Calculated properties

With r²SCAN, we obtain for Li2PdGe [F-43m] an electrical resistivity at 300 K of 10.5 micro-ohm cm.
Calculations on NaAgAs2S4 [C2] with r²SCAN yield an enthalpy of formation of -0.41 eV atom⁻¹.
Calculations on Y2CI2 [P-3m1] with r²SCAN+D4 yield a net spin moment of 0.00 μ_B/atom.
Calculations on BaPt2Al2 [I4/mmm] with r²SCAN, for the best-conducting or the mean polarisation yield a lowest plasmon energy for the electric field along the most conductive direction or averaged over directions of 12.33 eV.
Calculations on ScHO [P21/c] with r²SCAN+D4 yield a D_calc of 3.13 g cm⁻³ and a decomposition energy ΔEd (compound minus competing phases) of 60 meV/atom.
With HSE06, we obtain for RuP6S2 [C2/m] a calculated min. direct gap of 0.41 eV.
With r²SCAN+rVV10 with independent particles and HSE06's gap, we obtain for Bi3O2SCl3 [P4mm] (gap: HSE06, wavelength: 589, thickness: 500) an ε∞ (IPA) of 8.05.
Calculations on Mg2NF [Pmma] with r²SCAN (remark: without LO-TO splitting) yield a highest phonon wavenumber at q = 0 (without LO–TO splitting) of 640 cm-1.
With HSE06, we obtain for beta-Ag2CdI4 [I-4] a calculated min. direct gap of 2.86 eV.
Calculations on NiAs-type TiAs [P63/mmc] with phonons alone in PBEsol, at 300 K yield an electron λ_mfp(300 K) of 3.7 nm.
With r²SCAN, we obtain for TiNbB4 [P6/mmm] a D_calc of 5.75 g cm⁻³, a decomposition energy ΔEd (compound minus competing phases) of -4 meV/atom, a cohesive energy (E_coh) of 6.93 eV atom⁻¹ and a density of states at the Fermi energy of 0.23 per eV per atom.
Calculations on KCN [Imm2] with HSE06 yield a calculated bandgap energy of 7.22 eV.